Computed values

We ran DFT-r2SCAN on a neutral sulfur monovacancy (V_{S}) (site 6 of 9) in S9TaTeW4 [R3m, rhombohedral] (45-atom cell, from the pure elements) (remark: doubtful: it includes the strain energy of another functional's geometry) and found that its formation energy E_f is 2.9 eV.

We ran LDA+U on manganese(II,III) oxide (Mn3O4) [I4_1/a, tetragonal] and found that its calculated width of the largest electronic gap close to EF is 1.098 eV and its calculated energy separation between the highest filled and lowest empty states is 1.098 eV.

When InSb3Te6 [Pm, monoclinic] is calculated with DFT-HSE06, the calculated bandgap is 0.2 eV.

We ran DFT-r2SCAN on the (11-20) surface of Hf3Co2NiSi3 [P3m1] (7.9 Å film) and found that its average nearest-neighbor distance is 2.350 Å, its geometric slab thickness excluding atomic radii is 6.326 Å and its shortest interatomic distance d_min is 2.221 Å.

When substitutional gold on the cobalt site (Au_{Co}) in L12 Co3Ta (1 in 24) is calculated with vdW-DF3-opt1, the N(E) within ~0.4 eV of EF is 1.069 states/eV per atom.

We ran DFT (LDA) on a (0001) film of CoPd (about 8 Å thick ({111} on the underlying cubic axes), with Ag for the outermost Pd) and found that its N(E) within ~0.2 eV of EF is 0.664 states/eV per atom, its spin polarization near the Fermi level is -45.24 % and its highest spin moment of any atom is 1.607 Bohr magnetons.

We ran r2SCAN+rVV10 on a sheet of Mg2CoBr6 [P-31m] (1 layer) and found that its ionisation energy is 6.9 eV.

We ran DFT-PBEsol on substitutional lead on the sulfur site (Pb_{S}) in orthorhombic indium monosulfide (1 in 16) and found that its a-axis lattice constant is 4.380 Å, its cell length b is 10.75 Å, its cell length c is 4.023 Å, its avg. dopant–NN distance (3 neighbors) is 2.858 Å and its ΔV_atom/V_atom is 2.687 %.